- Al4Ir5Ge (#123), uniaxial strain ∥ [110]: +2%: r2SCAN DOS near E_F (about ±0.2 eV) 0.319 states/eV per atom
- Sn2Cu2ScCa (#164): r2SCAN DOS near E_F (about ±0.2 eV) 0.407 states/eV per atom
- Ga4AsSb3 (P3m1): HSE06 DOS near E_F (about ±0.2 eV) 0.014 states/eV per atom
- AuCaAs (#187): GW (G0W0 from PBE) DOS near E_F (about ±0.2 eV) 0.223 states/eV per atom, average v_F 5.534 10⁵ m/s
- Zn2Pt4La (#139), using the LaNi4Zn2 cell parameters: HSE12+SOC DOS near E_F (about ±0.2 eV) 0.346 states/eV per atom
- Mo2TaHfC4 (#65): MS0 DOS near E_F (about ±0.2 eV) 0.400 states/eV per atom
- ordered InP0.2Sb0.8 (#160), +3% (0001) biaxial strain, out-of-plane dimension fixed: BLYP DOS near E_F (about ±0.2 eV) 0.098 states/eV per atom, energy difference ΔE with respect to the unstrained lattice 14.86 meV per atom, average in-plane stress (tensile positive) 1.968 GPa
- vanadium dioxide (VO2) (#225): LDA+U DOS near E_F (about ±0.2 eV) 0.601 states/eV per atom, average v_F 1.959 10⁵ m/s, spin polarization around the Fermi energy 91.96 %, largest local magnetic moment (spin contribution) 1.260 μB
- Co2LaGe2 (#139): optB88-vdW DOS near E_F (about ±0.2 eV) 0.899 states/eV per atom
- MoPbF6 (#148): PBEsol DOS near E_F (about ±0.2 eV) 0.962 states/eV per atom, spin polarization around the Fermi energy 100 %, Hill-averaged shear modulus G_H 6.55 GPa, modulus of elasticity (Hill average) 13.39 GPa, elastic modulus C11 11.89 GPa, elastic modulus C12 -4.87 GPa
- NiNb (#123): HSE06 DOS near E_F (about ±0.2 eV) 0.670 states/eV per atom, average v_F 5.752 10⁵ m/s
- Mo3Ti3Si4 (#38): AM05 DOS near E_F (about ±0.2 eV) 0.735 states/eV per atom
- Sr2IrGe (R3m), on the lattice of Sr2NiGe: OFR2 DOS near E_F (about ±0.2 eV) 0.830 states/eV per atom, average v_F 3.920 10⁵ m/s
- Co3AlGe2 (#191): r²SCAN+rVV10 DOS near E_F (about ±0.2 eV) 0.643 states/eV per atom, spin polarization around the Fermi energy -52.54 %, largest local magnetic moment (spin contribution) 0.220 μB
- CaLaMg4 (Immm): r2SCAN DOS near E_F (about ±0.2 eV) 0.909 states/eV per atom
- RuMo3 (#223): PBEsol DOS near E_F (about ±0.2 eV) 1.138 states/eV per atom
- ZrScTe (#129): r²SCAN+SOC DOS near E_F (about ±0.2 eV) 0.617 states/eV per atom
- V4ZnC2Sb (P-6m2): r2SCAN DOS near E_F (about ±0.2 eV) 0.783 states/eV per atom
- InZr3 (#47): HSE06 DOS near E_F (about ±0.2 eV) 0.861 states/eV per atom, Hill-averaged shear modulus G_H 42.33 GPa, modulus of elasticity (Hill average) 110.7 GPa, Poisson's ratio (Hill) 0.308, longitudinal wave velocity of the polycrystalline aggregate 4.622 km/s, transverse elastic wave velocity in the polycrystal 2.435 km/s
- Ni2Rh3 (#12): LDA+SOC DOS near E_F (about ±0.2 eV) 1.629 states/eV per atom
- Pd2Nb5Hf (#71): OFR2 DOS near E_F (about ±0.2 eV) 1.029 states/eV per atom
- Ti4C3Si (#25): HSE06 DOS near E_F (about ±0.2 eV) 0.193 states/eV per atom
- BiNiHf (#216), +3% (110) biaxial strain, out-of-plane dimension fixed: mBEEF DOS near E_F (about ±0.2 eV) 0.609 states/eV per atom, average v_F 4.683 10⁵ m/s, energy difference ΔE with respect to the unstrained lattice 26.21 meV per atom, average in-plane stress (tensile positive) 6.688 GPa
- Ga2InSbN4 (#160): r2SCAN DOS near E_F (about ±0.2 eV) 0.368 states/eV per atom
- B2 CuPd (#221), under 4 GPa: HSE06 DOS near E_F (about ±0.2 eV) 0.218 states/eV per atom, average v_F 8.936 10⁵ m/s
- MgCuPdAu (Pmmm): HSE06 DOS near E_F (about ±0.2 eV) 0.208 states/eV per atom, average v_F 8.889 10⁵ m/s, Hill-averaged shear modulus G_H 53.29 GPa, modulus of elasticity (Hill average) 139.3 GPa, Poisson's ratio (Hill) 0.307, longitudinal wave velocity of the polycrystalline aggregate 4.224 km/s
- AgPdRhZr (#47): r2SCAN DOS near E_F (about ±0.2 eV) 0.200 states/eV per atom, average v_F 4.168 10⁵ m/s
- Co2ZrLa (#123): HSE06 DOS near E_F (about ±0.2 eV) 0.583 states/eV per atom, Hill-averaged shear modulus G_H 37.93 GPa, modulus of elasticity (Hill average) 101.9 GPa, elastic modulus C11 173.3 GPa, elastic modulus C12 72.46 GPa, elastic modulus C13 68.45 GPa
- AgRuBa2C (#123): HSE06 (remark: doubtful) DOS near E_F (about ±0.2 eV) 0.322 states/eV per atom
- MnPdLaGe2 (#119), ε_biax = +2% in the (110) plane: r2SCAN DOS near E_F (about ±0.2 eV) 0.314 states/eV per atom, spin polarization around the Fermi energy 11.11 %, largest local magnetic moment (spin contribution) 4.033 μB, energy difference ΔE with respect to the unstrained lattice 7.739 meV per atom, average in-plane stress (tensile positive) 3.144 GPa
- AlGa3N3As (Cm), on the lattice of AlGa3N3P: BEEF-vdW DOS near E_F (about ±0.2 eV) 0.073 states/eV per atom
- AlAu5Hf (#123): PBEsol DOS near E_F (about ±0.2 eV) 0.483 states/eV per atom, Hill-averaged shear modulus G_H 28.88 GPa, modulus of elasticity (Hill average) 81.36 GPa, elastic modulus C11 177.3 GPa, elastic modulus C12 130.3 GPa, elastic modulus C13 133.2 GPa